DFT results

When the reaction HfCp2Cl2 → Hf(C5H5)2Cl* + Cl* (HfCp2Cl2 = dichlorobis(cyclopentadienyl)hafnium) at a full inhibitor layer of butanethiol (bound by BuSH → C4H9S* + ½ H2; 6.1 per nm²) on bare tungsten(110) (1.48 nm² cell) is calculated with r²SCAN+rVV10 (remark: not checked against measurements; a structure isn't fully relaxed; a surface atom is drawn up, over an unknown barrier; from a constrained structure, not a true saddle; its electronic state is in doubt), the transition-state energy referenced to the reactants at infinite separation is 7.16 eV and the activation energy from the adsorbed state is 7.55 eV.
We ran r²SCAN+rVV10 on the reaction Ru(chd)(CO)3 → Ru(CO)3* + chd* (Ru(chd)(CO)3 = tricarbonyl(1,3-cyclohexadiene)ruthenium) at a full inhibitor layer of acetylacetone (enol) (bound by Hacac → C5H7O2* + ½ H2; 2.7 per nm²) on bare copper(111) (1.48 nm² cell) (remark: not checked against measurements; from a constrained structure, not a true saddle; the inhibitors move aside, over an unknown barrier) and found that its transition-state energy referenced to the reactants at infinite separation is 0.18 eV, its activation energy from the adsorbed state is 0.53 eV and its transition-state energy difference between the inhibited and uninhibited surfaces (inhibited − uninhibited, each at its best site) is 1.26 eV.
When the reaction RuO4 → RuO3* + O* at a full inhibitor layer of (dimethylamino)dimethyl(octyl)silane (bound by SiMe2(nOct)(NMe2) → SiC12H28N* + ½ H2; 1.9 per nm²), less one molecule per cell, on bare Ru(0001) (1.57 nm² cell) is calculated with optB88-vdW//r²SCAN+rVV10 (remark: not checked against measurements; the reference layer relaxed to a lower form), the transition-state energy referenced to the reactants at infinite separation is -4.36 eV and the transition-state energy difference between the inhibited and uninhibited surfaces (inhibited − uninhibited, each at its best site) is 0.20 eV.
When the reaction MoOCl4 → MoOCl4* (in which the surface's O-H bond parts) on amorphous HfO2 with 6.7 OH per nm² (1.19 nm² cell) is calculated with rev-vdW-DF2//r²SCAN+rVV10 (remark: r2SCAN+rVV10 missed its lab check on barriers; a structure isn't fully relaxed; its electronic state is in doubt; one patch of a glass that a learned potential made; other bonds change too), the transition-state energy referenced to the reactants at infinite separation is -0.16 eV.
We ran rev-vdW-DF2//r²SCAN+rVV10 on the reaction [C6H5O]* + Ru(EtCp)2 → EtCp* + [C6H5O]Ru(EtCp) (Ru(EtCp)2 = bis(ethylcyclopentadienyl)ruthenium) at a full inhibitor layer of phenol (bound by phenol + OH* → C6H5O* + H2O; 4.1 per nm²) on amorphous SiO₂ film surface with an areal OH density of 4.1/nm² (1.45 nm² cell) (remark: not checked against measurements; from a constrained structure, not a true saddle; one patch of a glass that a learned potential made; the slab has a lower form) and found that its transition-state energy referenced to the reactants at infinite separation is 4.93 eV and its activation energy from the adsorbed state is 5.73 eV.
We ran rev-vdW-DF2//r²SCAN+rVV10 on the reaction Ru(cymene)(chd) → Ru(chd)* + cymene* (Ru(cymene)(chd) = (1,3-cyclohexadiene)(p-cymene)ruthenium) at a full inhibitor layer of bis(dimethylamino)dimethylsilane (bound by SiMe2(NMe2)2 → SiC4H12N* + C2H6N*; 1.1 per nm²), less one molecule per cell, on clean TiN(100) surface (1.78 nm² cell) (remark: not checked against measurements; from a constrained structure, not a true saddle) and found that its transition-state energy referenced to the reactants at infinite separation is 1.31 eV and its activation energy from the adsorbed state is 2.44 eV.